Computed values

1. Hf2SnSe6 (space group P-3m1, No. 164), N at the Se position (N(Se)) (site 1 of 3), 1 in 24: PBE+D3(BJ) (remark: doubtful) total spin moment m_s of the cell 0.330 μ_B, maximum atom-resolved spin moment 0.054 μ_B
2. MoSSe (space group P-6m2, No. 187), As at the Se position (As(Se)), 1 in 8: rVV10 (remark: doubtful: the moment doesn't fit the electron count, so bands are partly filled on this k-mesh) total spin moment m_s of the cell 0.859 μ_B, maximum atom-resolved spin moment 0.094 μ_B
3. HfZrS3Se (space group Pm, No. 6), Cl at the S position (Cl(S)) (site 3 of 3), 1 in 12: DFT (PBE) (remark: doubtful) total spin moment m_s of the cell 0.000 μ_B, maximum atom-resolved spin moment 0.000 μ_B
4. TlPF6 (space group R-3m), Cd substituting for Tl, under -1% of biaxial strain in the (0001) plane (on the ordered crystal's own axes), 1 in 4: DFT (PBEsol) total spin moment m_s of the cell 1 μ_B, maximum atom-resolved spin moment 0.499 μ_B